Calculated properties

We ran HSE06+D3(BJ) on interstitially incorporated H close to where an amorphous Al₂O₃ film meets a single layer of WSe₂ (z = 4.8 Å into a-Al₂O₃ (z = 0 at interface 1), nearest bonded atoms 1 O at q = +1 and 2 Al at q = -1) (remark: one site in one model; includes a wider rearrangement of the stack; its depth differs with its charge; this method missed its lab check) and found that its transition level above valence band of monolayer WSe2 (+1/-1) is 1.56 eV, its transition level below conduction band of monolayer WSe2 (+1/-1) is 0.19 eV, its transition level above valence band of amorphous Al2O3 (+1/-1) is 3.88 eV and its transition level below conduction band of amorphous Al2O3 (+1/-1) is 1.55 eV.

We ran LAK on r²SCAN geometries on an O atom (bonded to 3 In and 1 Zn; 3.78 Å from the defect) at an O vacancy with one H 3.7 Å away (charge +1; as H on metal; the missing O was bonded to 3 In and 1 Zn; the metals nearest to the vacant site are Zn at 1.6 Å, In at 2.1 Å, In at 2.6 Å, Zn at 3.0 Å and In at 3.0 Å) in amorphous In-Ga-Zn-O (In:Ga:Zn = 5:1:3) (remark: such values missed their lab check; a learned potential made the glass) and found that its quadrupole coupling C_Q of ¹⁷O is -1.16 MHz.

We ran ωB97M-V/SMD//B3LYP-D4 on the Si–O bond-breaking reaction of the HF₂⁻ anion with the silylated oxide or low-κ film model cluster Si(CH₂Cl)(CH₃)₂-OSiH₃ in water (3 extra explicit H2O, [etchant] = 1 M, associative pathway) (remark: this method missed its lab check) and found that its electronic energy of the reactant complex relative to the separated reactants is -23.2 kJ/mol, its electronic energy of the first transition state relative to the separated reactants (Si-F forms and 2 H transfers) is 17.2 kJ/mol, its electronic energy of the intermediate relative to the separated reactants (adduct) is 9.1 kJ/mol, its electronic energy of the second transition state relative to the separated reactants (Si-O breaks and H transfer) is 10.6 kJ/mol and its electronic energy of the product complex relative to the separated reactants is -28.1 kJ/mol.

When Mg-Hf codoped zincblende AlN with 25% and 25% of the cations replaced, respectively (fully relaxed Al₂₄Mg₁₂Hf₁₂N₄₈ supercell, one special quasi-random structure) is calculated with r²SCAN+rVV10 (remark: not checked against measurements), the energy relative to the wurtzite phase is -24.8 meV per formula unit.